DFT results

Task: estimate the r2SCAN molecular dynamics result for one impact of a neutral 25 eV Br atom on reconstructed, unterminated β-Si3N4(0001) slab (θ = 0°, aim point 0.1 Å from the topmost Si, impact parameter 0.10 Å to an Si 0.6 Å below the top and 1.66 Å to an N at the top, T = 0 K) (remark: one trajectory, not a mean).
Answer: E_kin of the remaining atoms at the final time step (286 fs) 6.36 eV, final ΔE_pot (t = 286 fs) 5.29 eV and final energy loss to the surrounding solid through damping after 286 fs 13.28 eV